Computed values

| formula | symmetry | functional | result |
|---|---|---|---|
| trigonal Hf3TiC2Sb2 | #156 | r2SCAN | mean Hf Bader volume 13.3 Å3; mean Ti Bader volume 9.9 Å3; mean C Bader volume 14.7 Å3; mean Sb Bader volume 27.3 Å3 |
| monoclinic TlGdW2O8 | #15 | r2SCAN | m_h* along b 1.4 m_0; effective hole mass m_h parallel to [10−1] 1.6 m_0; hole effective mass at 21° from the c* axis 2.0 m_0 |
| hexagonal Mg3RhAu2Ga3 | #189 | r2SCAN | volume-specific absorption cross-section σ_abs/V of a small sphere in H₂O (400–700 nm) 18 μm²/μm³; volume-specific absorption cross-section σ_abs/V of a small sphere in H₂O (700–1350 nm) 3.5 μm²/μm³ |
| hexagonal YMgGa | #194 | r2SCAN | interband ε_2 at 0.5 eV 26; interband ε_2 at 0.75 eV 19; interband ε_2 at 1 eV 15; interband ε_2 at 1.25 eV 21; interband ε_2 at 1.5 eV 28; interband ε_2 at 2 eV 27 |
| monoclinic Lu2Mo3O12 | #15 | HSE06 | calculated minimum direct band gap 4.59 eV; calculated electronic band gap E_g with SOC included 4.54 eV |
| monoclinic RbHoBr4 | #15 | r2SCAN+rVV10 | ⟨q_Bader⟩(Rb) 0.87 e; ⟨q_Bader⟩(Ho) 2.03 e; ⟨q_Bader⟩(Br) -0.72 e |
| monoclinic LaAu3Ga2 | #12 | r2SCAN | plasma energy 3.42 eV; v_F,rms 4.53 ×10⁵ m/s; electrical resistivity times electron MFP 20.6 ×10⁻¹⁶ Ω m²; minimum plasma energy ħω_p 2.76 eV; maximum Drude plasma frequency 4.24 eV; product of resistivity and electron mean free path along the most favourable axis 13.6 ×10⁻¹⁶ Ω m² |
| Ba4ZrRu3O12 | R-3m | r2SCAN | max. atomic-sphere spin moment m_s 1.11 μ_B |